Computed values

formula	symmetry	case	functional	result
Li5PS4Cl2	Amm2, No. 38	(001)-plane biaxial strain: -1%	r2SCAN	longest S–X distance (X = first-shell neighbor) 2.048 angstrom; strain along the (001) plane normal 0.738 %
ordered W0.5Mo0.5S0.75Se1.25	Cm, No. 8	(100)-plane biaxial strain: +1%	r²SCAN+D3(BJ)	longest S–X distance (X = first-shell neighbor) 2.433 angstrom; strain along the (100) plane normal -0.406 %
ordered MoS0.75Se1.25	Pm, No. 6	uniaxial [100] strain of +1%	PBE+D3(BJ)	longest S–X distance (X = first-shell neighbor) 2.411 angstrom; average strain perpendicular to the loading direction -0.185 %
monoclinic Cu2GeS3	Cc	+2% biaxial strain in the (001) plane	PBEsol	longest S–X distance (X = first-shell neighbor) 2.362 angstrom; strain along the (001) plane normal -1.404 %
ordered CdS0.6Se0.2Te0.2	Imm2, No. 44	P = 8 GPa	PBE	longest S–X distance (X = first-shell neighbor) 2.487 angstrom; relative volume variation -11.85 %
Ga8Se5S3	Cm	-1.2% biaxial strain in the (100) plane	r²SCAN+D3(BJ)	longest S–X distance (X = first-shell neighbor) 2.339 angstrom; strain along the (100) plane normal 0.816 %
ordered InTe0.5S0.5	Fmmm, No. 69	(100)-plane biaxial strain: +1%	r2SCAN	longest S–X distance (X = first-shell neighbor) 2.504 angstrom; strain along the (100) plane normal -0.405 %
Rb2GeS3	C2/m, No. 12	(100)-plane biaxial strain: -1%	PBE	longest S–X distance (X = first-shell neighbor) 2.320 angstrom; strain along the (100) plane normal 0.498 %